DFT results

At the HSE06, with r2SCAN's spin-orbit correction level, orthorhombic Mg2Cd2Te3Se [Cmm2, No. 35] (light: 638, lifetime: 1, gap: HSE06, bands: semilocal) shows a computed band gap Eg in the photovoltaic cell of 1.98 eV.

At the r2SCAN+DMFT at 600 K with a fixed double counting, paramagnetic level, cubic WTc2Si [Fm-3m, No. 225] shows an energy gap from paramagnetic DMFT of 0.0 eV, a mass renormalisation factor within DMFT of 1.08, a γ per formula unit (DMFT) of 2.7 mJ/(mol K²) and a DMFT instantaneous local magnetic moment of 1.596 μ_B.

At the r²SCAN level, the (411) surface of CrGa4 [Im-3m] (no spin) shows an E_surf of 1.71 J m⁻².

At the r2SCAN+rVV10 level, 1T-CrSe2 shows a volume per atom of 20.3 Å³/atom.

According to r²SCAN, the (101) surface of HoNiGe [Pnma] (no spin) has a workfunction of 3.08 eV.

At the r²SCAN level, monoclinic MnFeSi2(001) [P21, No. 4] shows an E_surf of 1.89 J m⁻².

According to r2SCAN+DMFT at 600 K with a fixed double counting, paramagnetic, Mn2Ge [P63/mmc] has an energy gap from paramagnetic DMFT of 0.0 eV, a maximum instantaneous local moment along a single axis (DMFT) of 3.51 μ_B and a largest long-time local moment (z component, paramagnetic DMFT) of 3.29 μ_B.

According to r2SCAN+U, rhombohedral Sc3VO6 [R-3, No. 148] (remark: the magnetic order is undecided) has a max. atomic moment of 1.55 μ_B, a magnetisation μ0M of 0.20 T and an energy of the lowest non-ferromagnetic order relative to the ferromagnetic state of 0.0 meV per magnetic atom.

According to r2SCAN+rVV10, rhombohedral Ag3AuS2 [R-3m, No. 166] has an E_f of -0.03 eV atom⁻¹.

At the r2SCAN+rVV10 level, Bi2AsS2 [C2/m] shows an E_f of -0.30 eV atom⁻¹.

According to the RPA on the bulk modulus (on r2SCAN's orbitals), tetragonal ordered BeTe0.75Se0.25 [P-4m2, No. 115] has a bulk modulus K calculated within the RPA of 66.8 GPa.

At the r2SCAN+DMFT at 600 K with a fixed double counting, paramagnetic level, tetragonal Sr2CuO4 [I4/mmm, No. 139] (double counting: fixed, bands: r2scan, kelvin: 600) shows an energy gap from paramagnetic DMFT of 0.0 eV, a mass renormalisation factor within DMFT of 1.09, a largest long-time local moment (z component, paramagnetic DMFT) of 0.04 μ_B and a maximum instantaneous local moment along a single axis (DMFT) of 0.958 μ_B.